Simulation summary

1. GaAl₃P₂Sb₂ (space group R3m): PET-MAD-S 1.6 (machine-learned potential) C44 31.63 GPa, ν_VRH 0.264, empirical-model Hv 5.182 GPa, longitudinal wave velocity of the polycrystalline aggregate 5.289 km s⁻¹, speed of sound (shear waves, polycrystal) 2.995 km s⁻¹, Debye temperature from elastic wave velocities 340.2 K
2. CdIn₄P₄Se (space group R3m): MACE-MPA-0 (machine-learned potential) C44 19.14 GPa, ν_VRH 0.329, longitudinal wave velocity of the polycrystalline aggregate 4.430 km s⁻¹, speed of sound (shear waves, polycrystal) 2.238 km s⁻¹, Debye temperature from elastic wave velocities 248.4 K